Computed values

formula	symmetry	case	theory	remark	result
C8H8N2O2	C2/c	pressure: 4.5 GPa	r2SCAN+D3(BJ)	-	lowest optical-branch frequency at the BZ center (negative for an imaginary mode) 100.7 cm^-1
Mn4NbTi	F-43m	-	MACE-MPA-0 (machine-learned potential)	without LO-TO splitting	top zone-centre optical mode 296 cm^-1
C2GeSi	R3m	-3% isotropic strain within the (0001) plane	rev-vdW-DF2	-	average volume per atom 11.5 Å³ per atom
KNbO3	Amm2	+3% shear strain between [001] and [100]	CHGNet 0.3.0 (machine-learned potential)	-	total energy per atom referenced to zero strain 2.240 meV/atom; shearing stress 1.724 GPa
Al4CoCu5	P3m1	-	SevenNet-l3i5 (machine-learned potential)	without LO-TO splitting	top zone-centre optical mode 331 cm^-1
Co2Ni2RuSi10	R3m	pressure: 12 GPa	PET-OMat-S (machine-learned potential)	-	average volume per atom 12.6 Å³ per atom
S8V3Zr	R-3m	fixed Hf3ZrS8 cell	mTASK	-	net magnetization 0.25 μ_B/atom
I2KTl	R-3m	-	vdW-DF-cx	-	conduction-band effective mass 0.40 m0
In3As2Sb	Immm	+3% biaxial strain in the (001) plane	DFT-LDA	-	average volume per atom 24.2 Å³ per atom
Hg2Mg3SeTe4	R3m	+1% isotropic strain within the (0001) plane	r²SCAN	-	harmonic average of the effective mass of holes over crystal directions 0.216 m0; total energy per atom referenced to zero strain 1.520 meV/atom; mean in-plane normal stress in the tension-positive convention 0.742 GPa
Pb3Te4Zn	R-3m	fixed Pb3CdTe4 cell	HSE12	-	theoretical minimum direct band gap 1.148 eV
ORb2Sb2Se3	P1	-	r²SCAN	-	ρ 4.042 g/cm^3; mean nearest-neighbour distance 2.496 angstrom; lattice constant a 6.421 angstrom; lattice parameter b 6.817 angstrom; c-axis lattice parameter 6.927 angstrom; d_avg (O site to first-shell neighbours) 1.987 angstrom